First-principles data

When FePt2Cd (P4/mmm) is calculated with WC, the total magnetic moment per atom is 0.9 Bohr magnetons per atom.